1. arsenopyrite-type FeAsSe: DFT-PBEsol V/N 15 A^3/atom
2. monoclinic Ni3B2 (C2/c): DFT-r2SCAN V/N 9 A^3/atom